Task: estimate the DD-PBE0 on HSE06 geometries result for tellurium on a lattice site in elemental silicon-I (charge +1, spin 1/2, about Td symmetry, nucleus: Si with 3 Si at 2.34 Å and 1 Te at 2.65 Å, with the most spin, mean of 4 alike) (remark: probably depends on the cell's size; sensitive to the k-mesh).
Answer: ∫(ρ↑ − ρ↓) dV over the atom's Voronoi cell 0.083 electrons

Task: estimate the DD-PBE0 on HSE06 geometries result for the complex formed by a silicon vacancy defect and an oxygen dopant on a carbon site in zinc-blende carborundum (3C polytype, charge -1, spin 1/2, about Cs symmetry, nucleus: Si with 4 C at 1.83 to 1.91 Å, 1.83 Å from the atom with the most spin).
Answer: ∫(ρ↑ − ρ↓) dV over the atom's Voronoi cell 0.007 electrons

Q: What does DD-PBE0 on HSE06 geometries give for a fluorine dopant on an oxygen site in HfO2 (hafnium dioxide) (Pca2_1) (charge 0, spin 1/2, on the O site with 3 Hf at a mean 2.10 Å, about C1 symmetry, nucleus: Hf with 6 O at 2.06 to 2.38 Å and 1 F at 2.19 Å, with the most spin) (remark: this charge is never the stable one; the electron may be partly the host's own)?
A: The ∫(ρ↑ − ρ↓) dV over the atom's Voronoi cell is 0.271 electrons.

Task: estimate the r2SCAN on HSE06 geometries result for La on Al's site in alpha-Al2O3 (R-3c) (charge +2, spin 1, about C1 symmetry, nucleus: La with 10 O at 2.13 to 3.02 Å, part of the defect, 4.14 Å from the atom with the most spin).
Answer: ∫(ρ↑ − ρ↓) dV over the atom's Voronoi cell 0.058 electrons

Task: estimate the r2SCAN on HSE06 geometries result for the complex formed by a lanthanum vacancy defect and a nitrogen dopant on an oxygen site in hexagonal lanthanum(III) oxide (P-3m1) (charge +1, spin 1/2, on the O site with 4 La at a mean 2.39 Å, about C1 symmetry, nucleus: La with 7 O at 2.30 to 2.78 Å, 3.73 Å from the atom with the most spin).
Answer: ∫(ρ↑ − ρ↓) dV over the atom's Voronoi cell 0.007 electrons

Q: What does DD-PBE0 on HSE06 geometries give for the complex formed by a nitrogen dopant on an oxygen site and a nitrogen dopant on an oxygen site in alpha-quartz silicon dioxide (P3_221) (charge +1, spin 1/2, about C1 symmetry, nucleus: Si with 3 O at 1.59 to 1.62 Å and 1 N at 1.85 Å, 2.79 Å from the atom with the most spin)?
A: The ∫(ρ↑ − ρ↓) dV over the atom's Voronoi cell is 0.002 electrons.

Task: estimate the DD-PBE0 on HSE06 geometries result for the complex formed by a nitrogen vacancy defect and a carbon dopant on a nitrogen site in β-trisilicon tetranitride (P6_3/m) (charge +1, spin 1/2, on the N site with 3 Si at a mean 1.74 Å and the N site with 3 Si at a mean 1.74 Å, about C1 symmetry, nucleus: Si with 2 N at 1.74 Å and 1 C at 1.85 Å, 1.85 Å from the atom with the most spin) (remark: this charge is never the stable one).
Answer: ∫(ρ↑ − ρ↓) dV over the atom's Voronoi cell 0.005 electrons

Q: What does r2SCAN on HSE06 geometries give for the complex formed by the fluorine interstitial and the fluorine interstitial in wurtzite gallium(III) nitride (charge -1, spin 1/2, about Cs symmetry, nucleus: F with 1 Ga at 1.92 Å, part of the defect, 2.28 Å from the atom with the most spin, mean of 2 alike)?
A: The ∫(ρ↑ − ρ↓) dV over the atom's Voronoi cell is 0.037 electrons.

Task: estimate the PBEsol on HSE06 geometries result for the complex formed by a silicon vacancy defect and a phosphorus dopant on a germanium site in zinc-blende Si0.5Ge0.5 (an ordered alloy, charge -1, spin 1, about C3v symmetry, nucleus: P with 3 Si at 2.30 Å, part of the defect, 3.72 Å from the atom with the most spin) (remark: the ground state is unsure).
Answer: ∫(ρ↑ − ρ↓) dV over the atom's Voronoi cell 0.014 electrons

Q: What does PBEsol on HSE06 geometries give for N on O's site in rutile SnO2 (P42/mnm) (charge +2, spin 1/2, about C1 symmetry, nucleus: Sn with 5 O at 2.02 to 2.06 Å and 1 N at 2.25 Å, 2.25 Å from the atom with the most spin) (remark: this charge is never the stable one)?
A: The ∫(ρ↑ − ρ↓) dV over the atom's Voronoi cell is -0.003 electrons.

Task: estimate the DD-PBE0 on HSE06 geometries result for a vacancy of N next to a vacancy of Si in Si2N2O (Cmc21) (charge +1, spin 1, about C1 symmetry, nucleus: Si with 2 O at 1.63 to 1.64 Å and 2 N at 1.72 to 1.93 Å, part of the defect, 3.31 Å from the atom with the most spin).
Answer: ∫(ρ↑ − ρ↓) dV over the atom's Voronoi cell 0.015 electrons

Task: estimate the r2SCAN on HSE06 geometries result for a carbon dopant on an aluminum site in wurtzite aluminium nitride (charge 0, spin 1/2, about Cs symmetry, nucleus: C with 3 N at 1.48 to 1.49 Å, part of the defect and with the most spin).
Answer: ∫(ρ↑ − ρ↓) dV over the atom's Voronoi cell 0.653 electrons